Calculated properties

Ta6Au3N2 (space group P6_3/mcm, #193); DFT (r2SCAN); bulk modulus K 228 GPa